Computed values

Formula, Symmetry, System, Theory, Volume [Å³/atom]
SnIn2MgN4, I-42m, -, HSE, 15
Al3PdZr3Ge2, P-62m, -, AM05, 17
Cs2SnCl3Br, I4mm, -, AM05, 39
ordered InAs0.25P0.75, Pm-3m, uniaxially strained by +2% along [110], PET-OMat-S (machine-learned potential), 22